Calculated properties

La2 Mg1 O6 Rh1 (space group P21/c), (010) surface, 5.6 Å film
functional: hybrid DFT (HSE06)
magnetization M: 0.10 μ_B/atom

Mg1 Mo4 O16 Zn3 (space group C2)
functional: DFT-PBEsol
remark: doubtful: two programs disagree under PBEsol
harmonic average of the effective mass of holes over crystal directions: 2.175 m₀

Cu3Au-type TiPt3, Zr substitutional on Ti (ZrTi), 25% Zr
functional: r²SCAN-L
electronic density of states near the Fermi level (within about 0.4 eV): 0.611 states/eV per atom

Al1 In1 La1 (space group P-6m2)
functional: PET-OMat-S (machine-learned potential)
V/N: 26.3 Å3/atom

As5 Ga6 Sb1 (space group P3m1), neutral Ga-site vacancy (VGa) (site 2 of 6), 36-atom cell
functional: DFT (LDA)
remark: doubtful: the moment doesn't fit the electron count, so bands are partly filled on this k-mesh
net spin magnetic moment per cell: 0.533 Bohr magnetons
maximum spin magnetic moment on a single atom: 0.116 Bohr magnetons

cadmium diarsenide (space group I4122), Bi substitutional on Cd (BiCd), 1 in 8
functional: BLYP
remark: doubtful: the moment doesn't fit the electron count, so bands are partly filled on this k-mesh
net spin magnetic moment per cell: 0.512 Bohr magnetons
maximum spin magnetic moment on a single atom: 0.126 Bohr magnetons

SrGaTaO5 (space group C2/c)
functional: DFT-PBEsol
formation energy: -2.75 eV per atom

Bi2 Ca1 Zn2 (space group P-3m1), (10-11) surface, 10.4 Å film
functional: DFT-PBEsol
surface formation energy: 0.30 J/m2

B1 Y1 (space group R-3m)
functional: DFT (r2SCAN)
a-axis length: 3.347 Å
c: 21.30 Å

PtPdCu6 (space group P4/mmm)
functional: BEEF-vdW
electronic density of states near the Fermi level (within about 0.4 eV): 0.387 states/eV per atom

K1 Na1 Rb1 Sb1 (space group F-43m), (110) surface, 8.6 Å film
functional: HISS
calculated bandgap: 0.79 eV

Bi1 Cr1 S3 (space group P-1), Pb substitutional on Bi (PbBi), 1 in 6
functional: B3PW91
calculated widest gap in the density of states around E_F: 0.655 eV
net spin magnetic moment per cell: 17 Bohr magnetons
maximum spin magnetic moment on a single atom: 3.072 Bohr magnetons

PdAuIn2 (space group P-3m1)
functional: DFT-PBEsol
B_0: 100 GPa

Ge1 Nb6 Pt1 (space group Pm-3), neutral Pt-site vacancy (VPt), 32-atom cell, from the pure elements
functional: DFT (r2SCAN)
formation energy: 4.64 eV

Ir1 Ta1 (space group P4/mmm)
functional: PET-OMat-S (machine-learned potential)
formation energy: -0.59 eV per atom

Al2 Ni2 Sc1 (space group P4/nmm), Lu substitutional on Sc (LuSc), 1 in 8
functional: MS-B86bl
remark: doubtful: it includes the strain energy of another functional's geometry
substitution energy: -0.12 eV

Ge1 Mg8 Si3 (space group Pm-3m)
functional: vdW-DF
formation energy: -0.23 eV per atom

Ga1 Si3 Sr4 (space group Pmm2), Al substitutional on Ga (AlGa), 1 in 4
functional: DFT (r2SCAN)
a-axis length: 4.156 Å
b-axis lattice constant: 4.794 Å
c: 11.53 Å
average bond length at the dopant site (2 nearest neighbors): 2.543 Å
relative change in mean atomic volume: 0.492 %

stannite Cu2CdSnSe4 (space group I-42m), Ni substituting for Sn, 1 in 4
functional: DFT (r2SCAN)
a-axis length: 5.803 Å
c: 11.35 Å
average bond length at the dopant site (4 nearest neighbors): 2.344 Å
relative change in mean atomic volume: -2.850 %

As1 Cs4 I1 (space group R-3m)
functional: DFT-PBEsol
electronic density of states near the Fermi level (within about 0.4 eV): 0.593 states/eV per atom

C3 Nb1 Ta2 W1 (space group R3m), neutral Ta on the W site (TaW), 28-atom cell
functional: HISS
electronic density of states near the Fermi level (within about 0.4 eV): 0.272 states/eV per atom

Ga1 In3 S3 Se3 (space group R3), neutral S-site vacancy (VS), 40-atom cell, from the pure elements
functional: DFT (r2SCAN)
formation energy: 2.10 eV

Ca5 Mg1 (space group P-6m2), (11-20) surface, 5.7 Å film
functional: r²SCAN+D3(BJ)-ATM
surface formation energy: 0.59 J/m2

Fe3 Mn5 Nb8 (space group Pm-3m)
functional: SevenNet-l3i5 (machine-learned potential)
B_0: 190 GPa

Br1 F2 Na1 Sn1 (space group P21/m)
functional: DFT (r2SCAN)
formation energy: -2.23 eV per atom

Cd8 S7 Se1 (space group Pmm2)
functional: hybrid DFT (HSE06)
calculated widest gap in the density of states around E_F: 1.930 eV
calculated gap between the highest occupied and lowest unoccupied levels: 1.930 eV

2H-YCuO2 (space group P63/mmc), Re substituting for Y, 1 in 8
functional: WC
calculated widest gap in the density of states around E_F: 1.200 eV
calculated gap between the highest occupied and lowest unoccupied levels: 0.227 eV
experiment: undoped YCuO2 (phase not stated): optical gap = 3.5 eV

Bi1 F1 Se2 Sr1, atomically thin sheet
functional: DFT-PBEsol
IP: 5.26 eV

B1 Nb1 V1 (space group I4/mmm), (001) surface, 6.5 Å film
functional: WC
remark: doubtful: it includes the strain energy of another functional's geometry
surface formation energy: 3.13 J/m2

Mo2 Nb1 S10 Ta2 (space group Cm), atomically thin sheet, 2 layers
functional: rVV10
cleavage energy: 0.50 J/m2

Ca2 N3 P1 (space group Cmce), (001) surface, 16.8 Å film
functional: HISS
calculated direct band gap: 3.966 eV

As1 Ni1 Pt5 (space group Pmmm), P substitutional on As (PAs), 1 in 4
functional: hybrid DFT (HSE06)
net spin magnetic moment per cell: 0.000 Bohr magnetons